First-principles data

Be1 Se1 Te3 Zn3 (space group Cm, No. 8) | HSE06 | isotropic shear modulus μ (Hill approximation) 27.95 GPa | VRH-averaged elastic modulus E 71.31 GPa | ν$_{VRH}$ 0.276 | longitudinal sound velocity v$_{l}$ (polycrystalline) 4.101 km s⁻¹ | polycrystalline transverse sound velocity 2.282 km s⁻¹ | Debye temperature from elastic wave velocities 256.1 K
As1 Cl1 Te1 (space group P3m1, No. 156) | rVV10 | average volume per atom 27.5 Å³ per atom
Y8SbTe4Se3 (space group R-3m), neutral Y vacancy (next to 3 Se and 3 Te), 32-atom cell, from the pure elements | MACE-MPA-0 (machine-learned potential) | formation enthalpy 0.83 eV
Co13 V3 (space group Amm2, No. 38) | PBEsol (remark: doubtful) | density of electronic states g(E) within roughly 0.4 eV on either side of the Fermi level 1.284 states/eV per atom | highest spin moment of any atom 1.358 Bohr magnetons